Simulation summary

RbNa₂CuO₂ (space group Pnnm, No. 58) / MACE-MPA-0 (machine-learned potential) / compression modulus: 35 GPa
ZrNi₂Si₂ (space group I4/mmm, No. 139), under biaxial strain of -1.5% in the (110) plane / PET-OMat-S (machine-learned potential) (remark: without LO-TO splitting) / maximum zone-center phonon frequency (no LO-TO splitting): 513 cm^-1
MgCu₂SiS₃Se (space group Cm, No. 8) / SevenNet-0 (machine-learned potential) / formation energy from the elements: -0.7 eV/atom
HfSnS₄ (space group P3̄m1, No. 164), under biaxial strain of +1.5% in the (0001) plane / r2SCAN+D3(BJ) / strain perpendicular to the (0001) plane: -0.863 %